DFT results

| Crystal | Case | Theory | Remark | Result |
|---|---|---|---|---|
| two H at a single O vacancy site in amorphous In Ga Zn oxide with In, Ga and Zn in the atomic ratio 3:1:2 | site-averaged | HSE06 | a learned potential made the glass; not checked against measurements | energy of reaction per H for incorporation of H from H2 gas into the vacancy, q = 0 before and 0 after filling, E_F at CBM (negative = exothermic) 0.33 eV; energy of reaction per H for incorporation of H from H2 gas into the vacancy, q = +2 before and 0 after filling, E_F at CBM (negative = exothermic) 0.34 eV |
| substitutional H on an O site (H_O) in low-density amorphous InGaZnO4 (5.24 g/cm³) | site-averaged | r2SCAN | a learned potential made the glass; not checked against measurements | energy of reaction per H for incorporation of H from H2 gas into the vacancy, q = 0 before and +1 after filling, E_F at CBM (negative = exothermic) -0.41 eV; energy of reaction per H for incorporation of H from H2 gas into the vacancy, q = +2 before and +1 after filling, E_F at CBM (negative = exothermic) -0.51 eV |